compound & space group & case & functional & remark & result & expt. \\
\hline
YZn2O6 & P-31m, No. 162 & - & PET-OMat-S (machine-learned potential) & doubtful: it relaxed to a cell whose proportions differ from the given one's by over 8% & lowest q = 0 optical phonon frequency ν_opt (minus sign if imaginary) 59.32 cm^-1 & - \\
Mg2Ge3ZnO6 & Pm, No. 6 & - & hybrid DFT (HSE06) & - & calculated minimum direct band gap 2.621 eV; 50th-percentile optical transition energy 7.191 eV & - \\
MgZn7Se8 & I-42m, No. 121 & - & hybrid DFT (HSE06) & - & calculated minimum direct band gap 2.553 eV & - \\
PbS & Cmcm, No. 63 & - & r²SCAN+rVV10 & - & calculated minimum direct band gap 1.459 eV & PbS (rocksalt, Fm-3m): smallest direct gap = 0.41 eV (300 K) \\
C2H6N10S2 & P-1, No. 2 & biaxially strained by -0.5% in the (001) plane & rVV10 & - & atomic volume 11 Å³/atom & - \\
RhSnTe & P2_1/c, No. 14 & biaxially strained by -1.5% in the (010) plane & hybrid DFT (HSE06) & - & calculated minimum direct band gap 0.672 eV; E(ε) − E(0) 7.164 meV per atom; mean in-plane normal stress in the tension-positive convention -3.424 GPa & - \\
BaBiSbO6 & P312 & on the lattice of BaBiAsO6 & SevenNet-0 (machine-learned potential) & - & Hill shear modulus 33.13 GPa; polycrystalline Young's modulus (Hill) 89.94 GPa; single-crystal elastic constant C11 195.7 GPa; single-crystal elastic constant C12 121.5 GPa; single-crystal elastic constant C13 76.06 GPa; single-crystal elastic constant C33 100.3 GPa & - \\
TaTiCo3Cu & R3m, No. 160 & +2.4% [0001] uniaxial strain & DFT (PBEsol) & - & density of states within about 0.2 eV of the Fermi energy 1.361 states/eV per atom; E(ε) − E(0) 7.154 meV per atom; longitudinal stress in uniaxial tension (+) or compression (−) 7.310 GPa & - \\
Mg3MnN2O & P4/mmm, No. 123 & - & CHGNet 0.3.0 (machine-learned potential) & - & single-crystal elastic constant C44 37.38 GPa; Poisson's ratio νH in the Hill approximation 0.286; longitudinal sound speed in the polycrystalline material 6.548 km s⁻¹; transverse elastic wave velocity in the polycrystal 3.586 km s⁻¹; Debye temperature (elastic) 532.1 K & - \\
ZrSnS2Se2 & P3m1, No. 156 & under biaxial strain of +2.4% in the (0001) plane, other dimensions fixed & PET-MAD-S 1.6+D3(BJ) (machine-learned potential) & - & E(ε) − E(0) 13.78 meV per atom; mean in-plane normal stress in the tension-positive convention 3.543 GPa & - \\
TiZrO4 & C2/m, No. 12 & - & DFT (LDA) & - & mh* (harmonic average over directions) 2.464 m0 & - \\
SnGe4Te5 & Cm, No. 8 & +1% [100] uniaxial strain & mBJ & doubtful & average electron effective mass 0.08 m0 & - \\